Computed values

[r2SCAN] MgPb2S2Se in I4/mmm, #139, neutral vacancy on the Pb sublattice, 30-atom cell, chemical potentials of the pure elements: ΔE_f = 2.64 eV
[r²SCAN0] Ba3Ti2MnO9 in P-3m1, #164: calculated widest gap in the density of states around E_F = 3.685 eV, calculated E_LUMO − E_HOMO = 3.685 eV, highest spin moment of any atom = 2.851 μB
[r2SCAN] Nb5S2 in P-1, #2, neutral vacancy on the Nb sublattice (4-fold site), supercell size: 28 atoms: DOS near E_F (about ±0.4 eV) = 0.679 states/eV per atom
[HSE06] palladium selenite, atomically thin sheet: ionization energy = 6.02 eV